First-principles data

Task: estimate the DFT-PBEsol result for Ag2Rh5 (space group I4/mmm).
Answer: second-order elastic constant C33 292.6 GPa, second-order elastic constant C44 105.3 GPa, Poisson's ratio (Voigt–Reuss–Hill average) 0.298, vL (polycrystal) 5.402 km/s, S-wave velocity of the polycrystalline material 2.900 km/s and Debye temperature (elastic) 396.6 K

Q: What does optB88-vdW give for Li2MgPbSe3S (space group P1)?
A: The calculated energy gap is 0.77 eV.